CsPrS2O8 [Pnna] (temperature: 300 K) was studied in DFT (r2SCAN), where its κ_lat (a axis) equals 0.96 W/mK, its lattice contribution to the b-axis thermal conductivity equals 0.49 W/mK and its κ_lat (c axis) equals 1.2 W/mK.